Computed values

The (100) surface of CuNb2O6 in P-1 (10.9 Å film) was studied in DFT-PBEsol (remark: not the ground state), where its magnetic moment equals 0.1 μ_B/atom.

A (110) slab of tetragonal Fe1 Pd4 in I4/m, no. 87 (12.9-Å-thick slab) was studied in DFT-PBEsol, where its average nearest-neighbor distance equals 2.646 Å, its z_max − z_min of the slab's atomic positions equals 11.72 Å and its closest atom–atom distance equals 2.599 Å.

Within DFT-r2SCAN, a neutral tellurium-on-germanium antisite in tetragonal Ag1 Cu1 Ge1 Hg1 Te4 in I4̄, no. 82 (32-atom supercell, referenced to the pure elements) is found to have a formation energy of 1.5 eV.

Within PET-OMAD-S (machine-learned potential), Au2Pd3Sn2 in C2/m is found to have a K_0 of 130 GPa.